DFT results

Calculations on an O atom substituted for the As of an As dangling bond backed by one As, one Ga and one In, near the interface of Al2O3 on As-terminated In0.5Ga0.5As(001) (1.3 Å into the In0.5Ga0.5As from interface 2, the lower As-terminated (001) face of In0.5Ga0.5As against Al2O3) with hybrid DFT (HSE06) (remark: one site in one model; the defect moves or rebonds away from this site; this method missed its lab check) yield a Fermi level position above the In0.5Ga0.5As VBM where the stable charge state changes between 0 and -1 of 0.24 eV.